According to r²SCAN, a Ga atom (bonded to 5 O; 3.43 Å from the defect) at an O vacancy holding two H (charge 0; as two H on metals; the missing O was bonded to 2 In and 2 Zn; nearest metals Zn at 1.8 Å, Zn at 2.0 Å, In at 2.2 Å, Ga at 3.4 Å and Ga at 3.5 Å) in amorphous InGaZnO4 quenched at 270 K/ps (remark: such values missed their lab check; a learned potential made the glass; includes a lasting rearrangement of the glass) has a quadrupole interaction constant C_Q of the ⁷¹Ga nucleus of 23.0 MHz and a η_Q of 0.68.